r2SCAN+U gives Y₄CoCr₃O₁₂ [P1̄] an absolute difference between majority- and minority-spin VBM energies of 0.05 eV and an opposite-spin CBM relative to the overall CBM of 0.17 eV.
r2SCAN+rVV10 predicts that BaCuTaSe₄ [P2₁/m] has a ΔE_f of -1.13 eV atom⁻¹.